## β-PrIr2Si2
r²SCAN, with independent particles results
optical constant k of the film at 193 nm: 1.84
index of refraction of the film at 193 nm: 2.07
thickness for OD 3 at 193 nm: 57 nm